First-principles data

Task: estimate the r2SCAN result for Ag16Mg7CdO32 (space group I-4).
Answer: formation energy -0.81 eV per atom

Task: estimate the r2SCAN result for Sr4Al6WO16 (space group I-43m).
Answer: ion-clamped dielectric constant (r²SCAN) 2.61

Q: What does r2SCAN give for the neutral O vacancy (VO) in K₂MgHfO₄ (space group P2/m, No. 10) (O-rich)?
A: The formation energy E_f is 7.05 eV.

Task: estimate the HSE06+D3 result for Mg₂CdTe₃ (space group Cc, No. 9).
Answer: average volume per atom 32.5 Å³/atom

Q: What does r2SCAN+rVV10 give for Sc₃SbTe₂ (space group R3m, No. 160) (spin-paired calculation)?
A: The density ρ is 5.58 g cm⁻³, the atomisation energy per atom is 4.70 eV per atom and the electronic density of states at the Fermi level N(EF) is 0.463 per eV per atom.

Q: What does r2SCAN+rVV10 give for Ga₄TeSe₃ (space group Cm, No. 8)?
A: The shear modulus of elasticity is 18 GPa and the modulus of elasticity in tension is 45 GPa.

Task: estimate the PBEsol result for Ti5Sn4 (space group P63/mcm).
Answer: average volume per atom 18.5 Å³/atom

Task: estimate the r2SCAN result for ZnAlAsSe (space group R3m, No. 160).
Answer: formation energy -0.74 eV per atom